Simulation summary

When the gas-phase DEA reaction SiH<sub>2</sub>(C<sub>2</sub>H<sub>4</sub>) + e⁻ → SiH(C<sub>2</sub>H<sub>4</sub>) + H⁻ is calculated with B2GP-PLYP-D3(BJ)//ωB97X-D3(BJ) (remark: not checked against measurements), the thermodynamic energy threshold E<sub>thr</sub> at 0 K is 3.31 eV. We ran B2GP-PLYP-D3(BJ)//ωB97X-D3(BJ) on the gas-phase ion-pair formation e⁻ + AsCl2(NHMe) → AsCl2⁻ + NHMe⁺ (rearranged) + e⁻ (remark: not checked against measurements; a ground state's spin is unsure) and found that its thermodynamic energy threshold E<sub>thr</sub> at 0 K is 7.04 eV. We ran PBE0-D3(BJ)//ωB97X-D3(BJ) on the gas-phase dissociative ionization e⁻ + AlH2(NHtBu) → AlH(NHtBu)⁺ + H + 2 e⁻ (remark: not checked against measurements) and found that its thermodynamic energy threshold E<sub>thr</sub> at 0 K is 9.64 eV. When the gas-phase dissociative electron attachment e⁻ + MeOCH2CH2OMe → CH3OCH2CH2O + CH3⁻ (parent molecule: 1,2-dimethoxyethane) is calculated with ωB97M-V//ωB97X-D3(BJ) (remark: not checked against measurements), the thermodynamic energy threshold E<sub>thr</sub> at 0 K is 3.40 eV.